Calculated properties

We ran DFT-PBEsol on Sr2CaGeO in P4/mmm (remark: doubtful: the cell and its end members may not have kept one structure) and found that its ΔH_mix relative to Ca3GeO (Pm-3m) and Sr3GeO (Pm-3m) is 19.35 meV/atom.